Formula, Symmetry, Theory, Computed smallest valence-to-conduction band separation at the same k-point [eV]
Cl2O11Te6, "P2_1, monoclinic", HSE06, 4.18